DFT results

HfSi₂O₆ (space group #21), ε_[010] = -1%, uniaxial
functional: DFT (PBE)
remark: doubtful
m_h* (harmonic average over directions): 2.257 m0

Ge2ZrSiO6 (space group Pmm2)
functional: DFT (PBEsol)
m_h* (harmonic average over directions): 0.581 m0

ScAl₃O₆ (space group #8)
functional: DFT (r2SCAN)
m_h* (harmonic average over directions): 2.230 m0

ordered Si₀.₅Ge₂.₅N₄ (space group #82), under biaxial strain of -0.75% in the (001) plane
functional: DFT (PBEsol)
remark: doubtful
m_h* (harmonic average over directions): 1.423 m0

ordered Hf₀.₅Zr₀.₅O₂ (space group #88), ε_[001] = +0.8%, uniaxial
functional: DFT (PBE)
remark: doubtful
m_h* (harmonic average over directions): 1.302 m0

ordered GaP₀.₄As₀.₄Sb₀.₂ (space group #119)
functional: SCAN
m_h* (harmonic average over directions): 0.128 m0

ordered Sn₀.₂₅Ge₀.₂₅Si₀.₅O₂ (space group #1)
functional: DFT (PBE)
remark: doubtful
m_h* (harmonic average over directions): 3.284 m0

Mg2SnSiO6 (space group R3), +3% biaxial strain in the (0001) plane
functional: DFT (r2SCAN)
remark: doubtful
m_h* (harmonic average over directions): 2.522 m0